Computed values

When the reaction Mo((CH3)3CN)(NH3)* → Mo((CH3)3CNH)(NH2)* on Mo/N-terminated β-Mo2N(001) is calculated with r2SCAN+rVV10//rev-vdW-DF2 (remark: the same calculation in rev-vdW-DF2 missed its lab check), the activation barrier from the adsorbed reactant is 1.29 eV. We ran r2SCAN+rVV10//rev-vdW-DF2 on the N-covered (13.8 atoms/nm²), Al/Sc-terminated Al3Sc(111) surface with one H adatom added (in-plane cell area 1.16 nm²) (remark: the same calculation in rev-vdW-DF2 missed its lab check on clean surfaces; the surface itself rearranges; the layer rearranges into a lower form than its reference; the layer is metastable) and found that its formation energy (against H2(g)) is -0.99 eV and its change in adsorption energy from the clean surface (positive if weaker) is -0.49 eV. When the post-reaction complex of the ligand exchange MoOCl4 + Al(C2H5)3 → MoO(C2H5)Cl3 + Al(C2H5)2Cl in the gas phase (singlet spin state) is calculated with PBE0-D3(BJ)//ωB97X-D3(BJ) (remark: not checked against measurements), the enthalpy at 298 K relative to the separated reactants is -185.6 kJ/mol. We ran r2SCAN+rVV10//rev-vdW-DF2 on the reaction COOH* → CO* + OH* on Mo/Si-terminated tetragonal MoSi2(110) (remark: not checked against measurements) and found that its reaction energy (each species adsorbed separately) is -1.32 eV. We ran r2SCAN with semicore states on an O atom (bonded to 2 Ga and 1 Zn at 1.81 to 1.97 Å) in amorphous InGaZnO4 cooled from the melt at 270 K/ps (defect-free, melt-quenched sample 6) (remark: such values missed their lab check; a learned potential made the glass) and found that its quadrupole coupling C_Q of ¹⁷O is 5.27 MHz. We ran B2GP-PLYP-D3(BJ)//ωB97X-D3(BJ) on the gas-phase dissociative ionization e⁻ + CHF2CF2 → C2F4 + H⁺ + 2 e⁻ (parent molecule: 1,1,2,2-tetrafluoroethyl radical) (remark: not checked against measurements) and found that its thermochemical threshold energy at 0 K is 15.71 eV. We ran PBE0-D3(BJ)/SMD//B3LYP-D4 on the wet-etch step in which HF in water breaks the V-O bond of the V2O5 cluster model VO(OH)2-OVO(OH)2 (3 additional explicit waters, etchant concentration 1 mol/L, via initial coordination of the entering group to the metal) (remark: this method missed its lab check; the metal has fewer neighbors than in many solids, so may react far more easily than its film; the metal may hold too few waters; ωB97M-V's barriers on metals are below measured ones; forms with a further bridge, which can be much lower, were left out) and found that its Gibbs energy barrier at 25 °C (largest rise from the reactants or any minimum reached first) is 63.4 kJ/mol and its log10 of the Eyring rate per bond in s⁻¹ (25 °C, 1 mol/L of etchant) is 1.7. We ran B2GP-PLYP-D3(BJ)//ωB97X-D3(BJ) on the gas-phase dissociative ionization e⁻ + AlMeBr2 → AlBr2⁺ + CH3 + 2 e⁻ (remark: not checked against measurements) and found that its thermochemical threshold energy at 0 K is 10.94 eV.